Relaxed structures from a DFT study of N on O's site near the interface of amorphous Al2O3 on amorphous In3GaZn2O8

They can include metastable forms and reference structures, such as a clean host or a free molecule. Learned potentials proposed many of the starting structures, and made any amorphous part.

A periodic cell (Al104Ga20In60NO315Zn40, charge +3, net moment 2 μB), relaxed in HSE06:
540
Lattice="11 11 0 -11 11 0 0 0 26.1985" pbc="T T T"
O -3.467 9.436 0.235
O 0.346 10.072 0.202
O 0.323 21.061 0.2
O 7.522 9.497 0.28
In -2.707 3.556 0.377
O 5.409 7.161 0.358
In -2.816 14.544 0.366
In 2.552 3.724 0.609
O -5.482 7.144 0.626
In 2.561 14.749 0.67
Zn -4.055 11.204 0.779
Zn -7.414 11.314 0.77
Zn 3.625 11.374 0.794
Zn 6.961 11.283 0.859
Ga -5.325 16.31 0.944
O -1.755 5.222 1.01
O -1.817 16.196 0.952
In -1.603 20.152 1.042
In 3.433 7.481 1.118
O 1.305 7.72 1.142
In -1.624 9.093 1.088
O -5.003 14.21 1.055
Ga 5.719 16.267 1.083
In 3.45 18.443 1.089
O 1.302 18.706 1.126
O 5.977 14.241 1.193
O 3.821 5.225 1.368
In 0.119 6.005 1.431
O 3.839 16.214 1.444
In 0.041 17.035 1.363
Zn 0.056 2.458 1.619
Zn 0.02 13.408 1.585
O -1.81 2.313 1.736
O -7.752 9.649 1.74
O 3.253 9.684 1.742
O -1.854 13.274 1.666
Zn -9.684 9.714 1.946
O -7.726 13.033 1.886
Zn 1.315 9.771 1.953
O 3.264 13.06 1.955
O 1.039 4.03 2.272
O 1.018 14.942 2.288
O -1.596 18.524 2.325
O -1.546 7.508 2.421
O -5.159 11.136 2.379
O 5.807 11.182 2.443
O 8.809 10.571 2.533
O -2.17 10.527 2.555
O -10.161 11.832 2.556
O 0.828 11.814 2.589
O -4.535 16.724 2.623
Zn -2.602 16.773 2.644
Zn -2.542 5.757 2.709
In -5.64 13.126 2.688
O -4.472 5.674 2.766
In 5.304 13.182 2.809
O -7.146 7.242 3.163
O 3.979 7.258 3.154
Zn 4.065 5.11 3.356
Zn 4.028 16.182 3.447
Ga -0.716 11.105 3.506
Ga 10.287 11.148 3.458
Ga -8.673 12.563 3.467
Ga 2.283 12.586 3.509
Zn -2.175 13.727 3.489
Zn -2.16 2.761 3.559
O 0.578 6.546 3.642
In -6.824 9.408 3.603
O 0.218 9.465 3.627
In 4.241 9.524 3.569
O 0.472 17.493 3.559
O 0.176 20.47 3.577
O -3.861 12.949 3.929
O -1.648 15.523 3.936
O -1.575 4.541 4.033
O 7.12 13.019 3.967
Ga -0.886 18.753 4.03
Ga -0.815 7.759 4.126
In -3.817 10.695 4.117
In 7.204 10.771 4.143
O -6.316 14.451 4.092
O -4.924 8.925 4.151
O 6.098 8.995 4.19
O 4.651 14.536 4.244
Zn 2.2 18.093 4.232
In 0.617 4.471 4.318
Zn 2.354 7.11 4.295
O -7.57 11.308 4.272
O 3.478 11.398 4.299
In 0.553 15.434 4.297
In 6.266 6.931 4.458
O -0.996 1.507 4.621
In -4.62 6.904 4.553
O -0.968 12.528 4.611
O 2.666 5.268 4.806
O 1.721 2.598 4.879
O 2.551 16.28 4.86
O -2.601 18.143 4.877
O -2.507 7.173 5.01
O 1.695 13.576 4.97
O -8.185 8.662 5.205
O 2.941 8.737 5.194
Zn 1.163 9.496 5.355
Zn 1.069 20.491 5.354
O -2.244 10.198 5.549
O 8.727 10.241 5.568
In -4.79 13.859 5.56
O -4.298 15.985 5.586
O -4.179 5.016 5.673
In 6.261 13.91 5.654
O -0.319 19.124 5.802
O -0.226 8.17 5.913
O -4.767 11.481 5.948
In -2.192 16.061 5.928
Zn -6.773 11.496 6.02
O 6.256 11.569 5.998
In -2.078 5.036 6.062
Zn 4.236 11.557 6.063
In 3.038 3.909 6.23
O 5.139 7.02 6.236
In 3.049 14.888 6.218
O 0.075 4.903 6.302
O -5.835 7.006 6.278
O -0.062 15.84 6.253
In -1.934 12.105 6.397
Zn 1.085 1.609 6.512
In 9.108 12.092 6.486
Zn 1.1 12.573 6.617
O -6.587 13.392 6.57
O 4.439 13.422 6.667
O -2.903 14.009 6.651
In -2.3 19.442 6.686
O -2.911 2.992 6.764
In -2.224 8.437 6.805
O -9.926 10.665 6.831
O 1.323 10.659 6.833
Zn 0.204 17.588 6.986
Zn 0.323 6.636 7.072
In -7.294 8.169 7.083
In 3.882 8.356 7.089
Zn -5.246 16.497 7.226
Zn -5.134 5.54 7.303
O -6.784 10.205 7.542
O -1.825 17.508 7.51
O -0.44 1.957 7.591
O -1.699 6.493 7.648
O 2.03 2.876 7.744
O 4.252 10.41 7.694
O 1.78 7.806 7.821
O -0.447 12.569 7.831
O 2.033 13.86 7.846
O 1.534 18.774 7.815
O 7.054 8.846 7.882
O 4.117 4.715 8.045
In -4.722 10.729 7.986
In 6.375 10.866 8.014
O 4.125 15.745 8.05
O -3.743 8.831 8.19
Ga 1.008 9.513 8.199
O -2.867 11.656 8.211
Ga 0.776 20.5 8.194
O 8.28 11.64 8.401
In -7.114 13.499 8.685
In 4 13.619 8.736
In -3.39 13.846 8.695
O -4.221 15.859 8.84
O -0.975 20.268 8.818
O -4.168 4.891 8.898
O -0.729 9.282 8.885
O -5.181 12.702 8.858
In 7.782 13.857 8.871
O 5.912 12.789 9.002
In 0.338 3.072 9.115
Zn -2.424 16.699 9.136
O -7.035 7.882 9.167
O 4.311 8.061 9.151
In 0.4 13.921 9.239
Zn -2.368 5.691 9.286
O -1.486 14.983 9.524
In -1.476 11.27 9.598
O -1.555 3.925 9.721
Zn 2.366 7.463 9.737
In 6.453 8.138 9.716
In -7.27 10.002 9.73
O -9.397 9.683 9.838
O 1.864 9.714 9.821
Zn 2.131 18.471 9.787
In 3.888 10.219 9.901
O -7.852 11.997 9.887
In 4.775 16.444 9.928
In 4.774 5.183 9.994
In 9.258 11.118 10.13
In -4.096 8.412 10.239
O 6.02 10.143 10.238
O -5.24 10.174 10.202
O 3.231 12.249 10.28
Ga -0.956 19.145 10.331
O 1.787 3.76 10.432
Ga -0.627 8.122 10.43
O -2.58 18.255 10.36
O -0.22 1.437 10.473
O 0.626 6.812 10.491
O -2.283 7.233 10.59
O -0.085 12.334 10.606
O 1.774 14.743 10.615
O 0.388 17.929 10.574
Zn -9.557 11.507 10.69
O -3.135 13.04 10.655
O -6.456 14.249 10.683
O 4.657 14.499 10.744
Zn -5.074 12.752 10.881
O 7.98 12.76 10.901
O 3.23 6.275 11.042
O 5.967 6.536 11.016
O -5.029 6.686 11.028
Zn 6.002 12.913 11.005
N -2.684 10.174 11.13
Zn 1.067 10.907 11.213
O 3.085 17.203 11.193
Ga 3.11 13.719 11.429
In -2.061 14.468 11.536
O -1.207 20.566 11.549
Ga -8.043 13.852 11.626
O -0.229 9.371 11.73
In 1.189 16.397 11.773
In -1.616 2.89 11.884
In 1.435 5.346 11.867
O 3.812 9.397 11.919
O -7.409 9.46 11.937
Zn -3.292 17.683 12.192
Zn -2.724 6.371 12.324
In 4.52 7.39 12.286
In -6.553 7.482 12.251
Zn -5.6 10.374 12.333
O -2.641 10.498 12.304
O -8.867 12.358 12.33
Zn 5.687 10.238 12.377
O -0.346 15.004 12.39
O -0.101 4.017 12.532
O 5.417 12.103 12.626
O -5.601 12.214 12.65
O -2.901 4.549 12.723
O -4.841 8.655 12.697
O -3.181 15.78 12.661
O 6.286 8.446 12.782
O 2.95 4.174 12.907
O 1.732 11.178 13.021
O 2.933 13.891 13.248
Ga -1.05 19.999 13.32
O -0.877 1.429 13.403
Ga -0.9 9.091 13.394
O -2.235 7.798 13.567
In 2.556 9.343 13.588
O -2.284 18.643 13.572
Ga 0.944 1.463 13.691
In -8.538 9.398 13.658
O 0.634 19.293 13.682
O 0.96 16.516 13.941
O 0.813 5.798 13.998
O 3.486 7.485 14.013
O 3.41 18.468 13.983
Ga 1.857 12.625 14.057
O 5.674 14.655 14.109
Al -0.168 15.17 14.106
O 0.709 8.586 14.216
Ga 6.015 12.741 14.227
Ga -4.894 12.756 14.244
Al -3.597 4.09 14.263
Al 0.068 4.239 14.259
O -3.037 13.337 14.305
O -5.206 14.64 14.329
Al -3.47 15.191 14.31
Zn 3.969 4.279 14.457
In -3.914 8.701 14.528
O 7.761 13.355 14.521
Zn 3.895 15.131 14.451
In 7.159 8.641 14.645
O -9.606 10.917 14.58
O 6.463 10.631 14.695
O 0.565 13.727 14.727
O 1.081 2.912 14.816
O -4.458 10.702 14.761
O 9.476 9.935 14.862
O -1.348 10.14 14.918
Al 0.774 17.991 14.88
Al 0.761 7.087 15.118
O -1.594 15.508 15.055
In 9.256 12.087 15.295
O -1.318 4.411 15.36
O -3.675 5.517 15.398
O -3.733 16.655 15.408
In -1.887 12.087 15.459
O 3.098 9.388 15.643
O -7.91 9.307 15.711
Al -7.342 7.555 15.804
O 1.893 11.974 15.849
O 4.074 16.626 15.829
O -0.738 18.202 15.835
O 4.126 5.758 15.937
O -5.344 7.616 15.874
Al 3.707 7.606 15.854
Al -2.009 5.912 16.046
O -0.81 7.243 15.981
O 5.664 7.695 15.977
O -5.61 12.569 16.043
O 5.285 12.555 16.022
Al -2.055 17.002 15.978
O 1.946 17.769 16.145
O 3.13 3.527 16.349
O 2.012 6.869 16.277
Al -1.198 8.98 16.312
Al -9.108 10.49 16.28
O 2.98 14.374 16.285
Al -1.165 19.918 16.303
Al -5.217 5.805 16.386
Al -4.78 11.067 16.447
Al 6.265 11.105 16.375
Al 5.812 5.858 16.456
O -2.928 8.573 16.53
Al 1.943 10.356 16.458
Al 1.152 13.529 16.549
Al 1.341 2.65 16.602
O 8.141 8.402 16.628
Al 2.386 16.105 16.652
O -0.491 2.06 16.76
Al 2.509 5.203 16.79
O 7.946 11.385 16.857
O -8.845 12.114 16.875
O -0.614 12.988 16.857
O 0.34 20.689 16.923
O 0.363 9.696 17.035
O -3.104 11.357 16.975
Al -6.363 13.847 17.021
O 0.64 15.258 16.996
O 0.805 4.364 17.096
Al 4.559 13.808 17.065
Al -1.151 3.641 17.291
O -5.216 15.188 17.299
O 5.715 15.152 17.289
Al -4.425 8.24 17.446
O -5.494 9.771 17.374
O 5.577 9.854 17.364
Al -1.188 14.6 17.42
Al 6.58 8.281 17.511
O -2.074 16.167 17.561
O -2.073 5.206 17.66
O -2.903 2.906 17.769
O -7.148 7.669 17.803
O -4.348 6.406 17.918
O 3.858 7.874 17.898
O -2.899 13.882 17.861
O -4.344 17.417 18.016
Al -3.705 4.438 18.124
O 2.701 10.529 18.09
Al -3.69 15.461 18.149
O -8.379 10.212 18.195
Al -6.91 9.323 18.308
Al 4.171 9.524 18.348
Al 7.967 12.278 18.379
O 2.538 16.241 18.399
O 2.65 5.38 18.546
Al -3.068 12.256 18.475
O -6.76 13.016 18.5
O 1.457 13.369 18.503
O 4.158 12.993 18.572
Al -8.425 12.106 18.714
Al 0.858 20.614 18.659
O 1.499 2.589 18.764
Al 0.794 9.606 18.796
Al 2.687 17.916 18.895
O -0.734 3.531 19.133
Al 1.156 4.413 19.072
Al 2.846 7.035 19.085
Al 2.604 12.114 19.081
Al 1.083 15.37 19.052
O 1.329 18.98 19.124
O -4.154 8.534 19.209
O -4.537 11.592 19.183
O 6.488 11.686 19.154
O -0.667 14.487 19.184
O 1.426 8.062 19.272
O 6.813 8.581 19.258
O -0.828 20.114 19.262
O -0.836 9.106 19.361
O -1.641 11.878 19.449
O 9.365 11.921 19.387
O 0.046 16.767 19.43
Al -0.075 1.881 19.472
O 0.092 5.799 19.469
O -10.167 11.225 19.503
Al -0.088 12.801 19.491
O 0.876 11.196 19.605
Al -3.772 6.805 19.674
Al -3.787 17.887 19.723
O -3.5 4.764 19.867
Al -1.535 5.052 19.898
O -3.432 15.664 19.894
Al -0.335 18.459 19.892
O -2.063 6.823 20.029
Al -0.333 7.437 19.968
Al -5.935 12.524 20.007
Al -1.56 16.065 19.952
O -2.074 17.823 20.014
O -6.486 9.327 20.1
O 4.524 9.659 20.061
Al 5.127 12.545 20.072
Al 9.476 10.374 20.249
Al -4.648 9.954 20.278
Al 6.342 10.02 20.321
Al -1.549 10.351 20.351
O -7.664 11.861 20.412
O 3.413 17.753 20.485
O 3.567 6.811 20.699
O 3.354 11.953 20.663
O -5.081 6.409 20.826
O 1.865 15.244 20.811
O 1.849 4.324 20.907
O 6.046 6.334 20.934
O 7.972 10.219 21.048
O -5.07 13.796 20.997
O 5.929 13.892 20.988
O -3.07 10.191 21.089
O 0.461 1.908 21.225
O 0.504 12.935 21.201
Al -6.214 7.747 21.251
Al -4.772 15.572 21.305
Al 6.143 15.679 21.313
Al -10.034 11.195 21.403
O -5.458 11.331 21.382
O 5.67 11.432 21.448
O -8.935 9.805 21.524
Al -7.219 10.454 21.467
O -1.157 4.664 21.609
O 1.996 9.835 21.553
Al 3.764 10.362 21.596
Al 0.941 11.238 21.595
O -1.164 15.648 21.615
Al 2.927 16.474 21.578
O 0.122 18.445 21.608
Al 2.946 5.483 21.673
O 0.112 7.464 21.678
O -0.576 21.421 21.705
Al 4.978 7.492 21.801
O -0.625 10.474 21.813
O -4.886 8.768 21.93
O 6.169 8.831 21.965
Al 1.357 3.096 22.07
Al 1.375 14.121 22.094
O 4.364 15.62 22.185
O 4.356 4.556 22.262
Al -4.483 12.613 22.332
Al 6.528 12.771 22.327
Al 1.664 8.203 22.407
Al 1.674 19.143 22.369
Al 0.105 5.769 22.521
Al 0.066 16.78 22.51
O -7.409 8.209 22.558
O 3.611 8.508 22.604
Al -3.53 9.543 22.663
Al 7.561 9.646 22.654
O -2.831 13.274 22.698
O 8.184 13.334 22.713
O 1.849 17.26 22.73
O -3.82 4.884 22.827
O 1.897 6.361 22.797
O -3.807 15.833 22.838
Al -2.171 4.129 22.972
O -8.275 13.362 22.983
Al -2.165 15.117 22.983
O 2.767 13.544 23.058
O 0.655 4.07 23.319
O -7.06 10.861 23.282
O 4 11.009 23.332
O 0.572 15.05 23.312
O -10.023 11.392 23.416
O 1.071 11.558 23.431
Al -0.528 21.039 23.41
O -2.111 8.848 23.469
Al -0.679 9.932 23.466
O -4.036 11.043 23.544
Al -6.886 14.319 23.487
Al 4.162 14.499 23.547
O -2.022 19.949 23.458
O 5.105 6.758 23.567
O 7.077 11.135 23.617
O -5.449 13.315 23.677
O 5.588 13.441 23.717
O -1.245 16.909 23.735
O -1.196 5.876 23.767
O 0.726 19.79 23.842
O 0.706 8.871 23.877
Al -8.391 11.807 23.857
Al 2.697 11.987 23.915
O -6.046 6.377 24.118
Al -4.487 16.849 24.134
Al -4.486 5.732 24.248
Al -6.9 7.854 24.196
Al 4.109 8.089 24.241
Al -5.636 10.757 24.336
Al 8.514 12.497 24.271
Al -2.407 12.558 24.275
Al -1.811 7.34 24.439
Al 5.435 10.927 24.37
Al -1.786 18.419 24.386
O -1.648 3.384 24.607
O -1.17 11.308 24.552
O 9.825 11.34 24.576
O -1.67 14.358 24.605
O -5.651 9.048 24.789
O 5.364 9.215 24.834
O -3.5 18.186 24.79
Al 0.076 3.85 24.948
O -3.495 7.073 24.871
Al 0.07 14.812 24.962
O 2.774 8.045 25.34
Al 0.555 11.586 25.321
O -7.024 14.35 25.267
O 3.999 14.428 25.329
O 2.778 19.014 25.333
Al 0.509 0.608 25.366
O -8.677 11.578 25.536
Al -5.36 13.514 25.547
O -4.535 15.722 25.488
O -4.431 4.575 25.584
Al 0.969 8.425 25.633
O 2.361 11.629 25.569
O -3.564 12.787 25.611
Al 5.694 13.657 25.627
Al 0.984 19.398 25.606
O 7.467 12.821 25.686
O -0.786 7.801 25.782
Al -4.506 8.179 25.832
Al 6.517 8.277 25.798
O -5.839 11.716 25.818
O 0.435 13.297 25.84
O -0.779 18.779 25.776
O 0.475 2.337 25.858
O 5.191 11.838 25.869
O 1.012 4.945 25.961
O 0.989 15.914 25.979
